First-principles data

Calculations on interstitial H (Hᵢ) diffusion in TiSi₂ [Fddd, no. 70] (no tunneling, with a the shortest axis and c the longest, in the fastest direction, along [010], under 1 bar of H2, as if the solution stayed dilute and no compound formed) with PBEsol + harmonic transition-state theory on rescaled r2SCAN geometries and vibrations (remark: not checked against measurements) yield a log10 of the permeability in atoms/(m s) (100 °C) of 8.4, a log10 of the permeability in atoms/(m s) (400 °C) of 13.4 and a log10 of the permeability in atoms/(m s) (800 °C) of 15.7.